DFT results

Crystal & Case & Functional & Remark & Result \\
\hline
Ni(CH$_{2}$CHCH$_{2}$)$_{2}$ on Si-terminated NiSi$_{2}$(111) with 5.2 I atoms per nm² preadsorbed & lateral cell area: 1.15 nm² & rev-vdW-DF2 & - & net Bader charge on the adsorbate -1.12 e; work function change on adsorption -0.46 eV; highest harmonic wavenumber of the adsorbate 3135 cm-1 \\
CH3 adsorbed on Al/Ni-terminated NiAl(110) precovered with 3.0 Me-amd per nm² & 1.64 nm² cell, Me-amd: N,N'-dimethylacetamidinate & rev-vdW-DF2 & - & net Bader charge on the adsorbate -0.60 e; work function change on adsorption -0.07 eV; highest harmonic wavenumber of the adsorbate 2953 cm-1 \\
CH$_{3}$C(CH$_{2}$)CH$_{3}$ on Si-terminated Mo$_{3}$Si(110) with 14.8 N atoms per nm² preadsorbed & lateral cell area: 1.35 nm² & rev-vdW-DF2 & the surface itself rearranges; the layer rearranges into a lower form than its reference; the layer has a lower arrangement that the search missed; may include a further rebuilding of the surface & net Bader charge on the adsorbate 0.07 e; work function change on adsorption -0.78 eV; highest harmonic wavenumber of the adsorbate 3092 cm-1 \\
NH$_{3}$ adsorbate on Rh(111) with an existing adlayer of 1.9 C5H4Me per nm² & lateral cell area: 1.57 nm² & rev-vdW-DF2 & - & net Bader charge on the adsorbate 0.15 e; work function change on adsorption -0.27 eV; highest harmonic wavenumber of the adsorbate 3430 cm-1 \\
Ir(cyclo[C(CH2)CHCHCHCH])(cod) adsorbed on Ir(100) & cod: 1,5-cyclooctadiene & rev-vdW-DF2 & an adsorbate's ring lies on the surface, and has nearly left its metal & net Bader charge on the adsorbate -0.07 e; work function change on adsorption (one adsorbate per 1.86 nm²) -1.27 eV; highest harmonic wavenumber of the adsorbate 3108 cm-1 \\
AlH3(N(CH3)3) adsorbed on Al-terminated Al3Ti(110) precovered with 15.0 F per nm² & lateral cell area: 1.4 nm² & rev-vdW-DF2 & the surface itself rearranges; the layer rearranges into a lower form than its reference; an adsorbed state may be short-lived; it may split as it lands; may include a further rebuilding of the surface & net Bader charge on the adsorbate 0.12 e; work function change on adsorption -1.71 eV; highest harmonic wavenumber of the adsorbate 3079 cm-1 \\
NO on an otherwise clean Al(111) surface & 0.91 intact molecules per nm² & r2SCAN+rVV10 & at best metastable, as a reacted form is lower in r2SCAN+rVV10; some Bader basins are ill defined & net Bader charge on the adsorbate -2.42 e \\
SiH3CH3 adsorbed on Si-terminated PtSi(011) (axes b < a < c) precovered with 3.8 CH2CHCH2 per nm² & lateral cell area: 1.58 nm² & rev-vdW-DF2 & - & net Bader charge on the adsorbate -0.01 e; work function change on adsorption 0.10 eV; highest harmonic wavenumber of the adsorbate 3024 cm-1 \\
Ru(C6H6)(chd) adsorbed on Ru(10-15) precovered with 11.8 H per nm² & 1.69 nm² cell, chd: 1,3-cyclohexadiene & rev-vdW-DF2 & an adsorbate's ring lies on the surface, and has nearly left its metal & net Bader charge on the adsorbate -0.14 e \\
CH$_{3}$C(CH$_{2}$)CH$_{2}$ on Al/Cu-terminated η2-CuAl(001) (axis setting b < c < a) & - & rev-vdW-DF2 & - & net Bader charge on the adsorbate -0.80 e; work function change on adsorption (one adsorbate per 1.23 nm²) -0.45 eV; highest harmonic wavenumber of the adsorbate 3063 cm-1 \\
atomic H adsorbed on Si-terminated MnP-type RhSi(011) (axes b < a < c) precovered with 12.6 H per nm² & 1.58 nm² cell & rev-vdW-DF2 & - & net Bader charge on the adsorbate -0.08 e; work function change on adsorption 0.00 eV; highest harmonic wavenumber of the adsorbate 1957 cm-1 \\
atomic C adsorbed on Ni-terminated δ-Ni2Si(100) (axes b < a < c) precovered with 5.7 CO per nm² & 1.05 nm² cell & rev-vdW-DF2 & - & net Bader charge on the adsorbate -1.14 e; work function change on adsorption -0.07 eV; highest harmonic wavenumber of the adsorbate 719 cm-1 \\
SiH$_{4}$ on silicon-terminated CoSi$_{2}$(111) with a pre-existing N,N′-diisopropylacetamidinate (iPr-amd) coverage of 1.3 per nm² & 1.49 nm² cell, iPr-amd: N,N'-diisopropylacetamidinate & rev-vdW-DF2 & - & net Bader charge on the adsorbate 0.00 e; work function change on adsorption 0.06 eV; highest harmonic wavenumber of the adsorbate 2182 cm-1 \\
SiH$_{2}$I$_{2}$(ads) on (Co,Si)-terminated CoSi(100) (Si precoverage = 13.7 atoms/nm²) & lateral cell area: 1.17 nm² & rev-vdW-DF2 & - & net Bader charge on the adsorbate -0.04 e; work function change on adsorption -0.01 eV; highest harmonic wavenumber of the adsorbate 2178 cm-1 \\
α-quartz SiO$_{2}$(0001) with 9.7 F per nm² and adsorbed BCl$_{3}$ & 0.70 intact molecules per nm² & r2SCAN+rVV10 & - & net Bader charge on the adsorbate 0.02 e; vacuum level shift on adsorption -0.03 eV \\
Ru(CO)2 adsorbed on Ru/Si-terminated CsCl-type RuSi(110) precovered with 8.2 SiCl per nm² & lateral cell area: 0.97 nm² & rev-vdW-DF2 & the surface itself rearranges; the layer rearranges into a higher form than its reference, and a lower one may exist; the layer has a lower arrangement that the search missed; the search may have missed a lower arrangement of the layer; the layer is metastable & net Bader charge on the adsorbate -0.70 e; work function change on adsorption 0.63 eV; highest harmonic wavenumber of the adsorbate 1990 cm-1 \\